First-principles data

r²SCAN gives IrAuSn4 (P4/mmm) a field gradient Vzz (Ir) of 3.02 ×10²¹ V/m², a field gradient's asymmetry (Ir) of 0.00, a quadrupole coupling size (Ir) of 59.6 MHz, a highest NQR line (Ir) of 29.8 MHz, a field gradient Vzz (Au) of -2.22 ×10²¹ V/m² and a field gradient's asymmetry (Au) of 0.00.
r²SCAN predicts that Y3Mg3IrCuAl (P-6) has a field gradient Vzz (Ir) of 29.6 ×10²¹ V/m², a field gradient's asymmetry (Ir) of 0.00, a quadrupole coupling size (Ir) of 584 MHz and a highest NQR line (Ir) of 292 MHz.
r²SCAN gives Sc7Sn3 (Immm) a Curie temperature of 428 K, a mean field temperature of 711 K, a Curie Weiss temperature of 689 K and a magnon bandwidth of 767 meV.
r²SCAN gives the 197Au Mössbauer effect in Pr2AuP3 (Pnma) a quadrupole splitting (Au) of 3.97 mm/s, a field gradient Vzz (Au) of 36.8 ×10²¹ V/m² and a field gradient's asymmetry (Au) of 0.32.
r²SCAN predicts that Y10RuIn3 (P63/mmc) has a mean Bader charge (Ru) of -3.76 e.
r²SCAN+rVV10 gives the 197Au Mössbauer effect in Sr2Ag3AuSb4 (P-4m2) a quadrupole splitting (Au) of -0.56 mm/s, a field gradient Vzz (Au) of -5.27 ×10²¹ V/m² and a field gradient's asymmetry (Au) of 0.00.
r²SCAN gives N on O's site in amorphous In2O3 (mean over sites, Fermi level at the valence band's top, against N2 molecules and O2 molecules) (remark: the same calculation in HSE06 failed its lab check; a learned potential made the glass) a formation energy (charge +1) of 4.00 eV, a formation energy (charge 0) of 4.85 eV and a formation energy (charge -1) of 5.77 eV.
r²SCAN predicts that wesselsite (SrCuSi4O10) (at 300 K) has a lattice thermal conductivity (a) of 2.2 W/(m K), a lattice thermal conductivity (b) of 2.2 W/(m K) and a lattice thermal conductivity (c) of 1.1 W/(m K).
r²SCAN + SOC predicts that conduction electrons in SrSn3Te4 (P4/mmm) (remark: The undoped crystal's own electrons and holes change the coefficient by 10 μV/K or more up to 10¹⁹ per cm³ at 600 K and up to 10¹⁹ at 900 K, and the second set's often at heavier doping and lower temperature too. Those values, of which some even have their sign reversed, hang on the gap, and on giving electrons and holes the same relaxation time. r2SCAN usually makes a gap too narrow. HSE06 gives these bands a gap of 0.29 eV) has a highest power factor over relaxation time (300 K) of 23 ×10¹⁰ W/(m K² s), a highest power factor over relaxation time (600 K) of 85 ×10¹⁰ W/(m K² s) and a highest power factor over relaxation time (900 K) of 170 ×10¹⁰ W/(m K² s).
r²SCAN predicts that a pair made of a Si-for-Al substitution and the O vacancy in θ-Al2O3 has a binding energy (positive if they attract) (Si_Al(+1) + v_O(0) → Si_Al–v_O(+1)) of 0.46 eV, a binding energy (positive if they attract) (Si_Al(0) + v_O(0) → Si_Al–v_O(0)) of 1.20 eV and a binding energy (positive if they attract) (Si_Al(-1) + v_O(0) → Si_Al–v_O(-1)) of 1.32 eV.
r²SCAN gives Ca6AuIn3 (P21/m) a field gradient Vzz (Au) of 12.1 ×10²¹ V/m², a field gradient's asymmetry (Au) of 0.23, a quadrupole coupling size (Au) of 160 MHz and a highest NQR line (Au) of 80.9 MHz.
HSE06 predicts that a S-for-N substitution in GaN (remark: further charges may be stable) has a transition level above valence band (+1/0) of 3.17 eV. Experiment gives GaN (P63mc) a defect level below the conduction band of 48 meV (for S, donor, S-implanted and annealed, uncertainty 10 meV, temperature-dependent Hall).
r²SCAN gives strontianite (SrCO3) (Pnma) (at 600 K) a lattice thermal conductivity (a) of 2.1 W/(m K).
r²SCAN+rVV10 predicts that the 193Ir Mössbauer effect in Cs2IrI2Br4 (I4/mmm) has a quadrupole splitting (Ir) of 2.14 mm/s, a field gradient Vzz (Ir) of 13.9 ×10²¹ V/m² and a field gradient's asymmetry (Ir) of 0.00.
HSE06 + SOC gives ZnSiP (C2/m) a undoped Seebeck coefficient (best conducting, 300 K) of -8 μV/K.
r²SCAN gives the 197Au Mössbauer effect in WPt2Au (P4/mmm) a quadrupole splitting (Au) of 1.20 mm/s, a field gradient Vzz (Au) of 11.3 ×10²¹ V/m² and a field gradient's asymmetry (Au) of 0.00.
r²SCAN gives Ni3RhAl4 (P4/mmm) a colour CIELAB (b*) of -1.
r²SCAN gives Cs2Pa3OsO12 (R-3m) a field gradient Vzz (Os) of 24.5 ×10²¹ V/m² and a field gradient's asymmetry (Os) of 0.95.
r²SCAN with HSE06 band edges gives Nb on Mo's site in scheelite-type CaMoO4 (I41/a) (in the growth that favours it most) (remark: further charges may be stable) a formation energy with Fermi level in mid gap of 0.77 eV.
r²SCAN+rVV10 predicts that Cs2Hg2NpSe5 (P2/c) has a field gradient Vzz (Hg) of -38.3 ×10²¹ V/m² and a field gradient's asymmetry (Hg) of 0.36.
r²SCAN predicts that MgIrO4 (Pnc2) has a quadrupole coupling size (Ir) of 638 MHz and a highest NQR line (Ir) of 319 MHz.
r²SCAN predicts that Ag2B2SeS3 (C2) has a rms displacement along one axis at 298 K (Ag) of 0.143 Å, a rms displacement along one axis at 298 K (B) of 0.090 Å, a rms displacement along one axis at 298 K (Se) of 0.100 Å and a rms displacement along one axis at 298 K (S) of 0.092 Å.
r²SCAN gives Gd3Os2O10 (P-1) a field gradient Vzz (Os) of -17.5 ×10²¹ V/m², a field gradient's asymmetry (Os) of 0.64, a quadrupole coupling size (Os) of 363 MHz and a highest NQR line (Os) of 194 MHz.
r²SCAN predicts that Mg4IrAu2 (R-3m) has a quadrupole coupling size (Au) of 71.6 MHz and a highest NQR line (Au) of 35.8 MHz.
r²SCAN predicts that CaPdAgAu (I-4m2) has a quadrupole coupling size (Au) of 250 MHz and a highest NQR line (Au) of 125 MHz.
r²SCAN predicts that La5Ga2Al (I4/mcm) has a field gradient's asymmetry (Al) of 0.00.
r²SCAN + SOC gives Sr2MnPd3Ge4 (P-4m2) a magnetic anisotropy constant of 0.098 MJ/m³ and a magnetic anisotropy energy of 0.12 meV per magnetic atom.
r²SCAN + SOC predicts that Ti3CoC (Cmcm) has an orbital moments (spins along b, Co) of 0.036 μB.
r²SCAN+rVV10 gives the 193Ir Mössbauer effect in IrPSeS3 (C2/m) a quadrupole splitting (Ir) of 0.83 mm/s, a field gradient Vzz (Ir) of 5.32 ×10²¹ V/m² and a field gradient's asymmetry (Ir) of 0.32.
r²SCAN with HSE06 band edges predicts that a Hf2Cu/CdZnTe2(001) Schottky contact (remark: this method failed its lab check) has an electron barrier of 0.17 eV and a hole barrier of 1.30 eV.
r²SCAN+rVV10 gives NbAs(001) (I41md) grown on ZrO2(001) (P42/nmc) (remark: this method failed a lab check: work of separation) a work of separation of 1.75 J/m².
r²SCAN + SOC predicts that Ca3EuI8 (R-3m) has an orbital moments (spins along c, Eu) of -0.006 μB and an orbital moments (spins along a, Eu) of -0.005 μB.